First-principles data

DFT (PBEsol) run on RbMnVCl6 (P312), (11-20) surface, 9.5 Å film (remark: doubtful: the cells may differ in a second way, such as a distortion that only some of them made, so their differences needn't come from the stated change) finished: surface energy = 0.19 J/m2